First-principles data

| formula | symmetry | system | theory | ΔH$_f$ [eV atom⁻¹] | experiment |
|---|---|---|---|---|---|
| SrGeO4H2 | I-42d | - | r²SCAN | -1.97 | - |
| CSY$_2$ | R$\bar{3}$m, rhombohedral | - | r²SCAN | -1.54 | - |
| BeHfTe | P4/nmm, tetragonal | - | r²SCAN | -0.06 | - |
| ordered Sr$_{0.5}$Ca$_{0.5}$AlSiN$_3$ | P1, triclinic | - | r²SCAN | -1.49 | - |
| L1₀-ordered AgAu | - | - | r²SCAN | -0.08 | Ag0.5Au0.5 (alloy, Fm-3m): formation enthalpy -0.95 kcal/mol (solid solution) |
| MgO$_5$V$_2$ | Cmcm, orthorhombic | - | r²SCANh | -2.81 | - |
| Ge$_5$N$_2$Sr$_6$ | Pmmn, orthorhombic | - | r²SCAN | -0.78 | - |
| Co$_5$Sc$_4$Ti | P4/mmm, tetragonal | NSP calculation | r²SCAN+rVV10 | -0.24 | - |
| C$_2$CaHgO$_6$ | R$\bar{3}$, rhombohedral | - | r²SCAN | -1.73 | - |
| BaRh5Sb3 | Cmcm | - | r²SCAN | -0.60 | - |
| Sc3PdAl3Ge2 | P-62m | - | r²SCAN+rVV10 | -0.86 | - |
| Ag$_2$CdTh | Fm$\bar{3}$m, cubic | - | r²SCAN | -0.15 | - |
| CNY$_4$ | Imma, orthorhombic | - | r²SCAN+rVV10 | -0.85 | - |
| CuHfSi$_2$ | P4/nmm, tetragonal | - | r²SCAN | -0.47 | - |
| GdLa$_2$O$_3$ | P$\bar{3}$m1, trigonal | - | HSE | -2.84 | - |
| Nb3AlC2 | P63/mmc | - | r²SCAN | -0.64 | - |
| MoN$_2$Ti | P6$_3$/mmc, hexagonal | - | r²SCAN | -1.04 | - |
| In$_2$O$_2$Y$_5$ | Imma, orthorhombic | - | r²SCAN | -1.68 | - |
| O$_4$RuTa | I4$_1$md, tetragonal | - | r²SCANh | -2.26 | - |
| Li$_{60}$O$_{60}$Ta$_{11}$V | C2/m, monoclinic | - | r²SCAN | -2.51 | - |
| AlFO | Pnma, orthorhombic | - | HSE | -3.38 | - |
| S$_4$Y$_3$ | P6$_3$/m, hexagonal | - | r²SCAN | -2.28 | - |
| Ca$_3$MgTe$_4$ | Cmmm, orthorhombic | - | HSE | -1.61 | - |
| Mg$_2$N$_3$Nb | C2/c, monoclinic | - | HSE | -1.07 | - |